Calculated properties

Within r2SCAN on HSE06 geometries, a pair made of Sr at the La position and Si at the La position in A-type La$_2$O$_3$ (charge +1, spin 1/2, about C1 symmetry, nucleus: La with 7 O at 2.34 to 2.77 Å, 2.77 Å from the atom with the most spin) (remark: a lower, rearranged state exists; the isotropic part lacks core polarization) is found to have an A$_{iso}$(¹³⁹La) of -14.4 MHz and a lanthanum-139 axial hyperfine parameter b (with A∥ = a + 2b) of -1.16 MHz.

A pair made of La at the Al position and Ge at the Al position in α-Al$_2$O$_3$ (charge +2, spin 1/2, about C1 symmetry, nucleus: La with 11 O at 2.13 to 3.04 Å, part of the defect, 4.13 Å from the atom with the most spin) was studied in r2SCAN on HSE06 geometries (remark: the isotropic part lacks core polarization), where its A$_{iso}$(¹³⁹La) equals 39.6 MHz and its lanthanum-139 axial hyperfine parameter b (with A∥ = a + 2b) equals 55.9 MHz.

Within hybrid DFT (HSE06), a pair made of W at the Hf position and La at the Hf position in ordered Hf$_{0.5}$Zr$_{0.5}$O$_2$ [Pc, #7] (polar orthorhombic phase, Hf and Zr in alternate (001) planes, charge -1, spin 1, about C1 symmetry, nucleus: La with 8 O at 2.23 to 2.92 Å, part of the defect, 3.68 Å from the atom with the most spin) (remark: hardly checked against measurements for such a metal; the isotropic part lacks core polarization) is found to have an A$_{iso}$(¹³⁹La) of 1.22 MHz and a lanthanum-139 axial hyperfine parameter b (with A∥ = a + 2b) of 0.60 MHz.

A pair made of La at the Zr position and Al at the Zr position in monoclinic ZrO$_2$ (charge -1, spin 1/2, about C1 symmetry, nucleus: La with 7 O at 2.24 to 2.52 Å, part of the defect, 2.5 Å from the atom with the most spin) was studied in PBEsol on HSE06 geometries (remark: this charge is never the stable one; the isotropic part lacks core polarization), where its A$_{iso}$(¹³⁹La) equals 74.9 MHz and its lanthanum-139 axial hyperfine parameter b (with A∥ = a + 2b) equals 21.9 MHz.

A pair made of La at the Hf position and La at the Hf position in monoclinic HfO$_2$ (charge -1, spin 1/2, about C1 symmetry, nucleus: La with 7 O at 2.20 to 2.54 Å, part of the defect, 2.54 Å from the atom with the most spin) was studied in r2SCAN on HSE06 geometries (remark: this charge is never the stable one; the isotropic part lacks core polarization), where its A$_{iso}$(¹³⁹La) equals 35.6 MHz and its lanthanum-139 axial hyperfine parameter b (with A∥ = a + 2b) equals 18.2 MHz.